Computed values

| Formula | Symmetry | Case | Theory | Remark | Result |
|---|---|---|---|---|---|
| (11-20) Co2AgAl4 surface | R3m, no. 160 | 4.2 Å film | PBEsol+DMFT | - | largest screened d-shell local moment in the paramagnetic phase 1.231 μ_B; max. d-shell μ_inst 1.686 μ_B; quasiparticle mass enhancement 2.890 |
| Zr4Pd2Bi5Sb | Fmm2, no. 42 | - | HSE06 | - | N(E) within ~0.4 eV of E_F 0.451 states/eV per atom |
| BaAgZn2 | R-3m | - | MS-PBEl | doubtful: it includes the strain energy of another functional's geometry | E_f -0.21 eV atom⁻¹ |
| Nb3CrAl2C2 | P3m1 | Sn substituting for Al (15-fold site), 1 in 8 | r2SCAN | - | cell length a 3.067 Å; c lattice constant 13.60 Å; average distance from the dopant site to its 15 nearest neighbors 3.049 Å; atomic volume change ΔΩ/Ω_0 1.147 % |
| (110) ScAuZnIn surface | F-43m, no. 216 | 9.4 Å film | HSE06 | - | work function Φ 4.24 eV |
| Ni10SnSiSe4 | Cmmm, no. 65 | - | vdW-DF-cx | - | N(E) within ~0.4 eV of E_F 0.610 states/eV per atom |
| (11-20) SrCoGe2 surface | R-3m, no. 166 | 6.0 Å film | PBEsol | - | γ_surf 1.04 J/m^2 |
| Rb2ThSnS4 | P2/m, no. 10 | Sr_Rb (site 2 of 2), 1 in 8 | HSE06 | doubtful: it includes the strain energy of another functional's geometry | energy of substitution 0.22 eV |
| GeSnSTe | Cm, no. 8 | - | PBE0 | doubtful: the result may have an error that comes from the set-up or the analysis | calculated VBM–CBM gap 1.04 eV |
| CsTlTeSe2 | C2/m, no. 12 | - | PBEsol | - | E_f -0.52 eV atom⁻¹ |
| HfTiAg2 | Cmm2, no. 35 | - | PBEsol | - | Debye temperature derived from elastic moduli 302.7 K |
| Ti3Ir2NiGaSi2 | Amm2, no. 38 | - | MACE-MPA-0 (machine-learned potential) | - | transverse elastic wave velocity in the polycrystal 2.720 km/s; Debye temperature derived from elastic moduli 374.3 K |